Relaxed structures from a DFT study of the gas-phase protolysis TiCpCl3 + N2H4 → Ti(NH2NH)CpCl2 + HCl

They can include metastable forms and fragments. Learned potentials proposed many of the starting structures.

A free molecule (5 C, 2 Cl, 8 H, 2 N and 1 Ti atoms, singlet), relaxed in ωB97X-D3(BJ):
18
pbc="F F F"
Ti -0.637 -0.019 -0.108
C 1.483 -0.524 -0.931
H 1.75 -0.136 -1.913
C 0.845 -1.767 -0.675
H 0.534 -2.487 -1.43
C 0.6 -1.855 0.709
H 0.068 -2.657 1.218
C 1.088 -0.668 1.319
H 0.998 -0.412 2.374
C 1.655 0.141 0.307
H 2.107 1.122 0.449
Cl -2.112 -0.647 1.526
Cl -1.49 -0.473 -2.184
N -0.466 1.816 0.008
H -0.009 2.707 0.133
N -1.831 1.773 -0.224
H -2.149 2.085 -1.133
H -2.433 2.002 0.558

The reactants' complex (5 C, 3 Cl, 9 H, 2 N and 1 Ti atoms, singlet), relaxed in ωB97X-D3(BJ):
20
pbc="F F F"
Ti -0.434 -0.079 -0.283
C 0.713 -2.166 -0.353
H 0.274 -2.993 -0.906
C 1.558 -1.17 -0.885
H 1.893 -1.099 -1.918
C 1.851 -0.239 0.15
H 2.45 0.664 0.035
C 1.169 -0.654 1.311
H 1.136 -0.133 2.267
C 0.452 -1.842 0.995
H -0.216 -2.378 1.665
Cl -1.9 -1.248 -1.556
Cl -1.868 -0.153 1.685
Cl 0.394 1.217 -2.173
N -0.579 1.983 0.363
H -0.02 2.695 -0.093
H -0.845 2.195 1.317
N -1.716 1.635 -0.426
H -1.739 2.134 -1.307
H -2.572 1.63 0.115

An intermediate (5 C, 3 Cl, 9 H, 2 N and 1 Ti atoms, singlet), relaxed in ωB97X-D3(BJ):
20
pbc="F F F"
Ti -0.141 -0.714 -0.629
C -1.317 -1.532 1.149
H -1.8 -2.5 1.018
C -1.882 -0.268 0.829
H -2.877 -0.101 0.421
C -0.894 0.718 1.055
H -0.975 1.791 0.886
C 0.278 0.069 1.531
H 1.208 0.582 1.773
C 0.013 -1.318 1.598
H 0.721 -2.095 1.883
Cl 1.055 -2.564 -1.059
Cl 1.563 3.004 0.27
Cl -1.729 -1.016 -2.188
N 1.543 0.437 -1.078
H 2.158 0.101 -1.811
H 1.989 1.154 -0.444
N 0.375 1.088 -1.553
H 0.407 2.033 -1.088
H 0.306 1.131 -2.564
